[r2SCAN] orthorhombic V3B4 (space group Immm): unscreened plasma frequency = 5.0 eV, rms electron speed at EF = 0.46 ×10⁶ m/s, Allen–Dynes logarithmically averaged phonon energy = 43 meV, Allen–Dynes root-mean-square phonon frequency ω2 = 51 meV, EPC constant λ × second moment of the phonon energy ⟨ω²⟩ = 720 meV², median phonon energy weighted by α²F(ω)/ω = 38 meV